First-principles data

Task: estimate the rev-vdW-DF2 result for *NH$_3$ + *I → *NH$_2$ + *HI on Ru(0001) (remark: not checked against measurements).
Answer: ΔE of reaction with adsorbates at infinite separation 2.24 eV

Task: estimate the r²SCAN+rVV10 result for the reaction GaCl3 → GaCl2* + Cl* at a full inhibitor layer of (dimethylamino)trimethylsilane (bound by SiMe3(NMe2) → SiC5H14N* + ½ H2; 2.0 per nm²), less one molecule per cell, on clean molybdenum (110) surface (1.54 nm² surface unit cell) (remark: not checked against measurements; other bonds change too).
Answer: energy change of reaction from isolated reactants to adsorbed products -5.30 eV